Calculated properties

We ran r2SCAN on the (103) surface of UCo2Ge2 [I4/mmm] and found that its ΔE_Cl* (r2SCAN) is -1.401 eV.
When Bi2SrO4 [C2/m, No. 12] is calculated with r2SCAN+rVV10, the incompressibility is 31 GPa.